Calculated properties

Q: What does rev-vdW-DF2 give for SiHOCH(CH3)2 adsorbed on Si-terminated C54-TiSi2(111) (remark: this method missed its lab check)?
A: The formation energy ΔEf with respect to gaseous CH4, H2O, SiH4 and H2 is 0.67 eV.

Q: What does r²SCAN+rVV10 give for the band of the bend of AsH bonded to As and two Ga (the lower in wavenumber of 2 such; 4 modes per cell) on GaAs(100)-(2×2), ending in As dimers with one H each (cell covering 1.3 square nanometres)?
A: The intensity-weighted band centre (harmonic) is 546 cm-1 and the harmonic wavenumber after deuteration (H → D) is 392 cm-1.

Task: estimate the PBEsol + Landauer transport result for the Cu-Cu contact between fcc (111) faces with interfacial C at 3 at/nm² (bottom-up layer sequence, 0° between close-packed rows, leads aligned with one another) (remark: the same calculation in r2SCAN missed its lab check on sharp joins of pure metals; an idealized interface).
Answer: resistance–area product (RA) 0.303 fΩ m², average reflection probability R 25.2 % and G/A (Landauer) 0.8335 ×10¹⁵ S/m²

Q: What does ωB97M-V//ωB97X-D3(BJ) give for gaseous B2Cl4 (name: diboron tetrachloride)?
A: The ΔE_relax (cation, neutral geometry → cation geometry) is -0.74 eV and the energy change on structural relaxation of the anion after vertical electron attachment is -1.57 eV.

Q: What does r²SCAN+rVV10 give for the reaction N-H* + HfCl4 → N-HfCl3* + HCl (first ligand exchange) on NH2/H-terminated Si(100)-(2×1), one of each per dimer, with all NH2 groups on the same side of the dimer row (cell cross-section 1.18 nm² parallel to the surface) (remark: not checked against measurements)?
A: The adsorption energy before reaction (negative if bound) is -1.81 eV, the energy of the separated products relative to the separated reactants is 0.48 eV, the reaction energy from separated reactants to separated products, best site found is -0.05 eV, the reaction energy ΔE, separated reactants → adsorbed products (before desorption) is -0.65 eV and the desorption energy E_des (gaseous product) is 1.13 eV.

Q: What does r²SCAN+rVV10 give for the reaction Ru(tmm)(CO)3 → Ru(tmm)(CO)2* + CO (Ru(tmm)(CO)3 = tricarbonyl(trimethylenemethane)ruthenium) at a full inhibitor layer of dichlorodimethylsilane (bound by SiMe2Cl2 + H* → SiC2H6Cl* + HCl; 2.6 per nm²), less one molecule per cell, on amorphous Si3N4 film surface with NH2 and NH site densities of 4.3 and 4.3 nm⁻², respectively (cell footprint 1.16 nm²) (remark: an unconfirmed saddle; one patch of a glass that a learned potential made; the slab has a lower form)?
A: The Bader net atomic charge of the reacting N at the saddle point is -1.53 e, the Bader net atomic charge of the reacting Ru at the saddle point is 0.86 e and the Bader net atomic charge of the reacting C at the saddle point is 1.14 e.

Task: estimate the transition-state theory on HSE06-D3(BJ)//r²SCAN+rVV10 result for the reaction O-H* + SiH3Me → O-SiH2Me* + H2 (SiH3Me = methylsilane) on amorphous Si2N2O with 1.7 NH2, 3.4 OH and 3.4 NH per nm² (1.18 nm² cell, gas at 10 Pa) (remark: r2SCAN+rVV10 missed its lab check on sticking probabilities; its edge-sharing tetrahedra may be unusually reactive; one patch of a glass that a learned potential made; the slab has a lower form).
Answer: common logarithm of the net per-site reaction rate in s⁻¹ at 150 °C, competition from other reactions ignored -9.9, common logarithm of the net per-site reaction rate in s⁻¹ at 250 °C, competition from other reactions ignored -7.9, common logarithm of the net per-site reaction rate in s⁻¹ at 350 °C, competition from other reactions ignored -6.5 and common logarithm of the net per-site reaction rate in s⁻¹ at 450 °C, competition from other reactions ignored -5.5

Task: estimate the r²SCAN result for substitutional Co on the Ti site (Co_{Ti}) in titanium nitride in Fm-3m.
Answer: net Bader charge of cobalt 0.96 e, local magnetic moment on Co 1.99 μB, defect relaxation volume -0.7 Å^3 and shortest Co-N interatomic distance 2.16 Å